When Ni5P4 [R3m] is calculated with r2SCAN meta-GGA, the ΔHf is -0.4 eV atom⁻¹.
When Pd3Tl [P63/mmc] is calculated with DFT-LDA, the ΔHf is -0.2 eV atom⁻¹.
When K4BN2Cl [P63/mmc] is calculated with r2SCAN meta-GGA, the ΔHf is -0.9 eV atom⁻¹.
We ran r2SCAN meta-GGA on Al2SiO5 [Pbam] and found that its ΔHf is -3.0 eV atom⁻¹. Experiment gives Al2SiO5 (sillimanite, Pnma) a formation enthalpy of -2586.1 kJ/mol, or -3.3504 eV/atom (298 K, assessed for consistency with phase equilibria).
When Mn3Zn2Ge5 [Cmcm] is calculated with r2SCAN meta-GGA, the ΔHf is 0.0 eV atom⁻¹.
We ran r²SCAN+rVV10 on TiCoNi2Sb4 [P3m1] and found that its ΔHf is -0.4 eV atom⁻¹.
When Mg10Sn3B7 [P-3] is calculated with r2SCAN meta-GGA, the ΔHf is 0.0 eV atom⁻¹.
We ran r2SCAN meta-GGA on KLaSi [P4/nmm] and found that its ΔHf is -0.3 eV atom⁻¹.
We ran r2SCAN meta-GGA on Li4Ba4ScB30 [P4/m] and found that its ΔHf is -0.4 eV atom⁻¹.
We ran r2SCAN meta-GGA on BaPt5In2 [Cmc21] and found that its ΔHf is -0.6 eV atom⁻¹.
When Bi2MoO5 [Pc] is calculated with r²SCAN+rVV10, the ΔHf is -1.7 eV atom⁻¹.
We ran r²SCAN+rVV10 on NbNi3P3 [Cm] (no spin) and found that its ΔHf is -0.6 eV atom⁻¹.
When Mn2FeWO6 [P1] is calculated with r²SCAN+U, the ΔHf is -2.0 eV atom⁻¹.
We ran r²SCAN+rVV10 on ZnCO3·5H2O [P-1] and found that its ΔHf is -1.2 eV atom⁻¹.
We ran r2SCAN meta-GGA on MnFe [P4/nmm] and found that its ΔHf is 0.0 eV atom⁻¹.
We ran r2SCAN meta-GGA on LuScCr4Si4 [P21/m] and found that its ΔHf is -0.4 eV atom⁻¹.
We ran HSE06 hybrid DFT on Mn2TcO6 [P-31m] and found that its ΔHf is -1.6 eV atom⁻¹.
We ran r²SCAN+rVV10 on CoBr2 [Pnnm] and found that its ΔHf is -0.6 eV atom⁻¹. Experimentally, CoBr2 (C6, P-3m1) has a formation enthalpy of -0.7632 eV/atom (298 K).
We ran r²SCAN+rVV10 on Be3Bi2P4 [P-3m1] and found that its ΔHf is 0.0 eV atom⁻¹.
When Na2LiVO4 [P-1] is calculated with r2SCAN meta-GGA, the ΔHf is -2.4 eV atom⁻¹.
When Hf4PtSi5 [C2/m] is calculated with r2SCAN meta-GGA, the ΔHf is -0.8 eV atom⁻¹.
We ran r2SCAN meta-GGA on Sr3SnO4 [Pbcm] and found that its ΔHf is -2.6 eV atom⁻¹.
We ran r2SCAN meta-GGA on TiWN2 [P-6m2] and found that its ΔHf is -1.2 eV atom⁻¹.
When Mg3Mo2O6 [C2/c] is calculated with r²SCAN+U, the ΔHf is -2.5 eV atom⁻¹.
We ran r2SCAN meta-GGA on Co2Al2S5 [C2] and found that its ΔHf is -0.9 eV atom⁻¹.
We ran r2SCAN meta-GGA on Co3Ni [P63/mmc] and found that its ΔHf is 0.0 eV atom⁻¹.
We ran r²SCAN+rVV10 on BaMn4As2Te2 [I4/mmm] and found that its ΔHf is -0.8 eV atom⁻¹.
We ran r2SCAN meta-GGA on LaAgRuO4 [P-1] and found that its ΔHf is -1.8 eV atom⁻¹.
When NbMoSn2 [P-3m1] is calculated with r2SCAN meta-GGA, the ΔHf is 0.0 eV atom⁻¹.
We ran r²SCAN+rVV10 on LaZnSiSb [Imm2] and found that its ΔHf is -0.7 eV atom⁻¹.
We ran r²SCAN+U+rVV10 on Fe7O8(OH)4 [Cm] and found that its ΔHf is -1.4 eV atom⁻¹.
When CdFe4V2O12 [R3m] is calculated with HSE06 hybrid DFT, the ΔHf is -1.9 eV atom⁻¹.